Calculated properties

At the r²SCAN+rVV10 level, the (221) surface of ThWB4 [Cmmm] shows a work function of 3.76 eV.
According to r²SCAN+rVV10, the (112) surface plane of SnTe₂ (tin ditelluride) [I4/mcm, #140] has a work function of 4.37 eV.
At the DFT-r2SCAN level, Hf₂AgN(150) surface [Cmcm, #63] shows a work function of 3.45 eV.
According to r²SCAN+rVV10, HfIn(101) surface [P4/mmm, #123] has a work function of 4.31 eV.
At the r²SCAN+D4 level, GeSiTe₃(0001) surface [P3̄1m, #162] shows a work function of 5.08 eV.
At the r²SCAN+rVV10 level, Hg₂In₂S(011̄8) surface [R3̄m, #166] shows a work function of 4.10 eV.
At the DFT-r2SCAN level, RhIrO₄(010) surface [Cmmm, #65] shows a work function of 6.21 eV.
At the DFT-r2SCAN level, LaNiGeH(001) surface [P4/nmm, #129] (treated as non-magnetic) shows a work function of 3.40 eV.